Q: What does HSE06 give for Mo2IrRh (P4/mmm) (under biaxial strain of +0.8% in the (001) plane)?
A: The calculated bandgap is 0.0 eV.

Q: What does HISS give for CaZnAl (P-62m)?
A: The calculated bandgap is 0.0 eV.